Simulation summary

## ordered Sc0.5Al0.5N (P-4m2)
PET-OMat-S (machine-learned potential) results
bulk elastic modulus: 157 GPa

## GeBi2Te4 (R-3m), Gd at the Bi position (GdBi), 1 in 8
r2SCAN+rVV10 results
net spin magnetization integrated over the cell: 7 Bohr magnetons
max. atomic spin moment m_s: 6.795 Bohr magnetons

## V3Mo3B4 (C2), Mn at the vanadium position (Mn(V)) (12-fold site), 1 in 9
PBEsol results
mean density of states in a window of roughly ±0.4 eV centred on E_F: 0.470 states/eV per atom
spin polarisation near the Fermi level: 2.89 %
net spin magnetization integrated over the cell: 2.08 Bohr magnetons
max. atomic spin moment m_s: 1.704 Bohr magnetons

## YCuS2 (P212121)
r2SCAN results
lattice constant a: 4.210 Å
unit cell dimension b: 6.058 Å
cell length c: 12.56 Å
volumetric mass density: 4.492 g/cm3
average nearest-neighbor distance: 2.450 Å
shortest interatomic contact: 2.379 Å

## CaNi3Al2 (P6/mmm), Zr substituting for Ca, 1 in 6
vdW-DF3-opt2 results
mean density of states in a window of roughly ±0.4 eV centred on E_F: 0.497 states/eV per atom

## (100) Ir3Rh surface (I4/mmm), 3.8 Å film
BEEF-vdW results
work function: 5.69 eV

## PbCd3S4 (Cm), (010) surface, 8.4 Å film
HSE06 results
average nearest-neighbor distance: 2.516 Å
z_max − z_min of the slab's atomic positions: 7.253 Å
shortest interatomic contact: 2.444 Å

## LiHFeAsO5 (P-1)
r2SCAN results
remark: not the ground state
lattice constant a: 5.272 Å
unit cell dimension b: 5.498 Å
cell length c: 7.411 Å

## Li2TaNbO6 (Pmm2), neutral Nb on the Ta site (NbTa), 40-atom cell
GW (G0W0 from r2SCAN) results
calculated largest energy gap near the Fermi level: 3.625 eV
calculated energy of the lowest unoccupied state relative to the highest occupied state: 3.625 eV

## SrHfO3 (strontium hafnate) (R-3c), neutral Sr on the Hf site (SrHf), 40-atom cell
r2SCAN results
mean radial shift ⟨Δr⟩ of the defect's first neighbours (negative if inward): 0.204 Å
maximum change in position of a host atom: 0.341 Å

## alpha-rhombohedral boron, substitutional Ni dopant (NiB) (7-fold site), 1 in 48
PET-OMat-S (machine-learned potential) results
ΔE_sub: 1.39 eV

## Nb2W (I4/mmm)
PBEsol+DMFT results
maximum dynamically screened moment of a d shell in the paramagnetic state: 0.098 Bohr magnetons
instantaneous d-shell moment (maximum over sites): 1.723 Bohr magnetons
quasiparticle mass renormalisation: 1.065

## Mg2ScWO6 (R3), Li at the Mg position (LiMg) (site 2 of 2), 1 in 8
HSE06 results
remark: doubtful: the cells may be in different spin or electronic states, so their differences needn't come from the stated change
mean density of states in a window of roughly ±0.4 eV centred on E_F: 0.309 states/eV per atom

## Ga6Al2As7Sb (Pmm2), S at the As position (SAs) (site 3 of 4), 1 in 14
HSE06 results
remark: doubtful: it includes the strain energy of another functional's geometry
ΔE_sub: 0.80 eV

## (100) La4RuIr surface (Cmmm), 14.1 Å film
HISS+SOC results
mean density of states in a window of roughly ±0.2 eV centred on E_F: 0.429 states/eV per atom

## (110) Zr4TiZn surface (P4/mmm), 4.4 Å film
PBEsol results
work function: 3.94 eV